crystal	space group	system	theory	remark	formation energy [eV]
TaMoS₄	P3̄m1	neutral sulfur vacancy (VS) (site 2 of 4), 36 atoms per supercell, pure elements as reference	PET-MAD-S 1.6 (machine-learned potential)	doubtful: it includes the strain energy of another functional's geometry	3.4
Ca₂Mg₄AsBi₃	P3m1	neutral magnesium vacancy (VMg) (site 1 of 4), 30 atoms per supercell, pure elements as reference	revTPSS	doubtful: it includes the strain energy of another functional's geometry	1.8